When S on Al's site in B2 RuAl [Pm-3m] is calculated with RPBE (remark: not checked against measurements), the triply degenerate eigenvalue of the elastic dipole tensor (> 0 for dilatation of the crystal) is -3.1 eV.
When Au on Si's site in 4H-SiC [P63mc] (on the hexagonal site of Si, net spin 3 μB at charge 0 and 2 μB at charge -1) is calculated with r2SCAN + one-dimensional multiphonon theory with HSE06 coupling (remark: from an extrapolated curve; other routes probably dominate; such values missed their lab check badly, and real capture can be far faster), the direct multiphonon-emission cross section for conduction-band electron capture at 300 K, q = 0 is 1.7e-21 cm².